Simulation summary

When a neutral O atom on As's site in GaAs (111)B (clean, 2x2 reconstruction) (surface cell area 1.66 nm²) is calculated with r2SCAN+rVV10 (remark: includes a rearrangement of the surface; the dopant has lost some of that site's bonds), the mean length of the O atom's bonds to the host (in an adatom's place) is 1.85 Å and the mean length of the O atom's bonds to the host (in the top atomic layer (a site that bears an adatom)) is 2.00 Å.